Simulation summary

- surface-hydroxylated m-HfO2(-111) (2.3 OH_t and 2.3 OH_br per nm²), C atom (bonded to H and 3 F) of intact adsorbed CHF3, coverage 0.76 per nm²: r²SCAN on r²SCAN+rVV10 geometries (remark: less sure, as electrons probably drifted into a level that the hole pulls down) net Bader charge of the core-ionized carbon atom, core-hole charge included 0.87 e, Bader electrons gained by the adsorbate upon core-hole creation (overestimates the charge transfer) 0.13